When intermetallic Ca<sub>5</sub>Mg<sub>3</sub> (I4/mcm, #140) is calculated with r2SCAN, the formation energy per atom is -0.02 eV/atom.

We ran r2SCAN on MgVPt6 (P4/mmm) and found that its formation energy per atom is -0.61 eV/atom.